Calculated properties

Q: What does HSE give for Ga4Al4NP7 in Cm?
A: The calculated widest gap in the density of states around EF is 1.050 eV and the calculated electronic gap between occupied and empty levels is 1.050 eV.